First-principles data

* FeNiPt (space group Imm2): r2SCAN meta-GGA theoretical band gap 0.00 eV